One H2O molecule in phosphosilicate glass (PSG) with P:Si = 1:8 (Si32P4O74 model) (lowest-energy interstitial site of one cell, centre 2.42 Å from the nearest pristine host atom, shortest contact with the host H···O 1.67 Å, static configuration) was studied in r2SCAN+rVV10 (remark: the glass is a bond-switching model), where its harmonic wavenumber ν̃ of the 7th highest guest mode in a rigid glass matrix equals 270 cm^-1, its harmonic wavenumber ν̃ of the 8th highest guest mode in a rigid glass matrix equals 150 cm^-1 and its harmonic wavenumber ν̃ of the 9th highest guest mode in a rigid glass matrix equals 120 cm^-1.
the first transition state in the aqueous cleavage of the Zr-N bond of Zr(OH)3-NH2 (a cluster model of the oxidised surface of a nitride of Zr) by HF2⁻ (3 further explicit waters, etchant at 1 mol/L, a path on which the metal first binds the new group; at this point: Zr-F forms) was studied in ωB97M-V/SMD//B3LYP-D4, where its Zr–N(leaving group) Wiberg bond index equals 0.32, its intrinsic atomic orbital (IAO) charge on the Zr center equals 1.73 e, its q_IAO(leaving N) equals -0.81 e and its Zr-F WBO (bond being formed) equals 0.08.
Within HSE, N on the O site of an amorphous Al2O3 film stacked between Pt(111) electrodes (N = 9.9×10¹³ cm⁻², 1.1 Å from the electrode's outermost plane at interface 1, site with 2 Al and 1 Pt bonds) (remark: one site in one model; the defect moves or rebonds away from this site; includes a wider rearrangement of the stack; its own relaxation would lower it; run without spin; not checked against measurements) is found to have a defect formation energy for electrons exchanged with the electrode Fermi level, with respect to N2 and O2 molecules of 3.64 eV.
Slip by 1/2[1-11] on (110) in Cu1 Zn1 [Pm-3m, #221] was studied in r²SCAN, where its Burgers vector magnitude of the slip equals 2.528 angstrom.